According to HSE06, a film with its surfaces parallel to the (110) planes of SrLaAgIn (thickness of about 8 Å, with substitution of the outermost In by Ga) has a calculated band-gap energy of 0.00 eV.
At the HSE06 level, the (001) surface of Ba2Pb [Pnma] (10.6 Å film) shows a calculated band-gap energy of 0.00 eV.
According to SevenNet-l3i5+D3(BJ) (machine-learned potential), ScCuOS [P4/nmm] has an atomic volume of 13.3 Å^3/atom.
At the GW (G0W0@r²SCAN) level, Ga6Al2As7Sb [Cm] shows a calculated band-gap energy of 1.40 eV.
At the r2SCAN level, the (010) facet of Cd2HgSeTe2 [Cmc21] (film thickness 3.9 Å) shows an ionization potential of 5.54 eV.
According to PBEsol, the (010) facet of BaCu2P4 [Fddd] (film thickness 12.6 Å) has a D(E) averaged from about 0.2 eV below to about 0.2 eV above E_F of 0.151 states/eV per atom.
According to HSE06, the (010) facet of TlCdBr3 [Pnma] (film thickness 4.1 Å) has an electron affinity χ of 2.58 eV.
At the EV93 level, a film with its surfaces parallel to the (110) planes of Sr2CaMg3 (thickness: approx. 9 Å, indexing: ordered cell, substitution: Y for outermost Ca) shows a calculated band-gap energy of 0.00 eV.
At the HSE06 level, an Au_Pt center in PtN2O2 [R-3m] (substitution level 1/7) shows a calculated gap between the highest occupied and lowest unoccupied levels of 1.068 eV, a total spin magnetic moment of the cell of 1 Bohr magnetons and a largest on-site spin moment of 0.360 Bohr magnetons.
At the HSE06 level, a Bi_Ti center in B11 TiAg [P4/nmm] (substitution level 1/16) shows a D(E) averaged from about 0.4 eV below to about 0.4 eV above E_F of 0.362 states/eV per atom.
According to PBEsol, GeSiO4 [Pc] has an atomic volume of 15.5 Å^3/atom.
According to vdW-DF3-opt1, a C_N center (site 1 of 5) in InAl5N5As [P3m1] (substitution level 1/15) has a D(E) averaged from about 0.4 eV below to about 0.4 eV above E_F of 0.066 states/eV per atom.
At the BEEF-vdW level, RbKAg2Cl6 [P-1] shows an atomic volume of 32.3 Å^3/atom.
At the TM level, the (100) facet of NbNiSi2 [P4/nmm] (film thickness 7.1 Å) (remark: doubtful: it includes the strain energy of another functional's geometry) shows a surface energy γ of 2.72 J m-2.
According to r²SCAN+D3(BJ), Zn3AsPO8 [P1] has a hole eff. mass (directional harmonic avg.) of 2.019 m₀, an ω_max(Γ) of the simulation cell of 1101 cm^-1 and a formation energy referenced to the P-1 phases of Zn3P2O8 and Zn3As2O8 of -0.496 meV/atom.
According to vdW-DF2, a neutral V_Co center (14-fold site) in FeCo3Al2 [P4/mmm] (24-site supercell) has a D(E) averaged from about 0.4 eV below to about 0.4 eV above E_F of 0.538 states/eV per atom, a spin polarization P close to the Fermi level of -20.33 %, a total spin magnetic moment of the cell of 17.75 Bohr magnetons and a largest on-site spin moment of 2.712 Bohr magnetons.
According to HSE06, a neutral V_Bi center (11-fold site) in Mg8Pt2Bi3 [Cmmm] (26-site supercell) has a D(E) averaged from about 0.4 eV below to about 0.4 eV above E_F of 0.284 states/eV per atom.
According to HSE06, a neutral V_Ge center (next to 2 Ge and 2 Sn) in Sn2Ge3 [I41] (Sn-rich environment, 30 atoms per supercell) (remark: doubtful: it includes the strain energy of another functional's geometry) has a formation energy of 2.11 eV.
At the LDA level, the (100) surface of La3Ni2Ge2 [Immm] (8.5 Å film) shows a work function of 3.37 eV.
According to r2SCAN, the (100) facet of Ti5Au2Al [I4/mmm] (film thickness 10.0 Å) has a surface energy γ of 1.85 J m-2.
At the HISS level, Co4PdNi [Amm2] (remark: doubtful: the run may have ended in a false, metastable or unconverged electronic or spin state) shows a magnetic moment of 1.50 μ_B/atom.
At the WC level, Ge2Mg2SeS2Te [Cm] shows a heat of formation of -0.75 eV per atom.
At the r²SCAN+D3(BJ) level, Na2HfI6 [R-3] shows an atomic volume of 37.5 Å^3/atom.
At the HSE06 level, a film with its surfaces parallel to the (110) planes of Y3Pt2Ni (film thickness ~12 Å, {110}-oriented with respect to the parent cubic axes, Ir in place of the outermost Pt) shows a work function of 3.34 eV.
At the PBEsol level, Cs2CuAuBr6 [I4/mmm] shows an atomic volume of 31.2 Å^3/atom.
According to PBEsol, the (11-20) facet of KCuSe [P63/mmc] (film thickness 6.2 Å) has an electron affinity χ of 2.55 eV.
At the r²SCAN+SOC level, a neutral Ge_i center in CaPdRuGe2 [I-4m2] (25-site supercell) shows a D(E) averaged from about 0.4 eV below to about 0.4 eV above E_F of 0.432 states/eV per atom.
According to HSE06, the (010) facet of IrAl3 [Pnma] (film thickness 11.5 Å) has a D(E) averaged from about 0.2 eV below to about 0.2 eV above E_F of 0.240 states/eV per atom.
At the r²SCAN+D3(BJ) level, the (100) surface of Ag2Ga2SSe3 [C2] (10.9 Å film) shows a surface energy γ of 0.83 J m-2.
According to MS1, BaSi4O9 [P-6c2] (remark: doubtful: it includes the strain energy of another functional's geometry) has a heat of formation of -2.96 eV per atom.
At the PET-OMAD-S (machine-learned potential) level, the (110) surface of HfPdAgAl [F-43m] (6.8 Å film) shows a surface energy γ of 1.46 J m-2.
At the PBEsol level, LuAlO3 [Pnma] shows an atomic volume of 9.9 Å^3/atom.